compound, symmetry, method, remark, mixing enthalpy with respect to C2/m Ta2Au and C2/m Ta2Ag [meV per atom]
intermetallic Ta8Ag3Au, P1, DFT-HSE06, doubtful: it includes the strain energy of another functional's geometry, -0.368
intermetallic Ta8AgAu3, P1, DFT-HSE06, doubtful: it includes the strain energy of another functional's geometry, -0.815